Simulation summary

| compound | case | method | remark | energy referenced to the polar Pca21 film [meV per formula unit] |
|---|---|---|---|---|
| polar orthorhombic Hf0.5Zr0.5O2 (space group 29) with cation-site Mg at 3.12% and compensating O vacancies on 1.56% of the O sublattice | epitaxially strained to the (001) plane of the polar phase at +2% biaxial strain, in its own lowest-energy orientation, single Zr16Hf15MgO63 SQS | HSE06 on r²SCAN+rVV10 geometries | not checked against measurements | -13.0 |